With HSE06 hybrid DFT, we obtain for the As_Ga substitutional defect near the Al2O3/In0.5Ga0.5As(110) interface (distance into In0.5Ga0.5As from interface 2 of 0.9 Å, interface 2 being the lower (110) face of In0.5Ga0.5As against Al2O3, neighbours 3 As + 1 O) (remark: one site in one model; one charge is only metastable; includes a wider rearrangement of the stack; not converged with the cell's size; this method missed its lab check) a 0/-1 trap level above the In0.5Ga0.5As valence band edge of 0.62 eV, a (0/-1) charge transition level below the CBM of In0.5Ga0.5As of -0.10 eV, a (0/-1) charge transition level above the a-Al2O3 VBM of 3.90 eV and a (0/-1) charge transition level below the CBM of amorphous Al2O3 of 1.53 eV.